## Ba2HfRuO6 in Fm-3m, +0.75% uniaxial strain along [001]
MACE-MPA-0 (machine-learned potential) results
average volume per atom: 14.1 Å³/atom

## Nb2W2Mo in C2/m
PBEsol results
average volume per atom: 16.3 Å³/atom